GeNiSc (space group Pnma)
functional: r²SCAN
magnetic moment per atom: 0.00 μB/atom

AsBiCoO₅ (space group P-1)
functional: r²SCAN+U
frequency of the lowest-lying optical mode: 62 cm-1

GeLiSc₄Te₄ (space group I4/m)
functional: r²SCAN+rVV10
elastic shear modulus: 36 GPa
modulus of elasticity in tension: 88 GPa

AgTe₂Y (space group P-42₁m)
functional: r²SCAN
lattice contribution to the thermal conductivity along a at 300 K (Boltzmann transport, r2SCAN functional): 0.99 W/m·K
b-axis lattice thermal conductivity at 300 K from the Boltzmann transport equation with r2SCAN: 0.99 W/m·K
κ_ph ∥ c (300 K, BTE, r2SCAN): 1.01 W/m·K
κ-weighted median phonon MFP (r2SCAN, BTE, 300 K): 20.1 nm
isotopically pure average lattice thermal conductivity at 300 K (r2SCAN, BTE): 1.00 W/m·K
proportion of heat-carrying phonon scattering due to four-phonon interactions in an r2SCAN BTE calculation at 300 K: 13.2 %

S₂SeZn₃ (space group Cc)
functional: Boltzmann equation in r²SCAN
r2SCAN Boltzmann-transport lattice thermal conductivity anisotropy (highest/lowest direction) at 300 K: 1.16
smallest principal value of the lattice thermal conductivity tensor at 300 K from the Boltzmann transport equation with r²SCAN: 16.58 W/m·K
r2SCAN average phonon linewidth-to-frequency ratio at 300 K: 1.5 %
average κ_L at 300 K (BTE, r2SCAN): 17.89 W/m·K

SrCu9Zn2 (space group I41/amd)
functional: r²SCAN
formation enthalpy: -0.06 eV/atom

Pt₂Rh₅ (space group C2/m)
functional: r²SCAN
elastic shear modulus: 141 GPa
modulus of elasticity in tension: 363 GPa

Mg₃S₂Se (space group P-3m1), temperature: 300
functional: Boltzmann equation in r²SCAN
average κ_L at 300 K (BTE, r2SCAN): 5.71 W/m·K
smallest principal value of the lattice thermal conductivity tensor at 300 K from the Boltzmann transport equation with r²SCAN: 5.12 W/m·K
r2SCAN Boltzmann-transport lattice thermal conductivity anisotropy (highest/lowest direction) at 300 K: 1.17
mean ratio of phonon line width to phonon frequency at 300 K (DFT-BTE, r2SCAN): 1.90 %
wave-like tunneling fraction of the lattice thermal conductivity at 300 K from the Boltzmann transport equation with r2SCAN: 5.17 %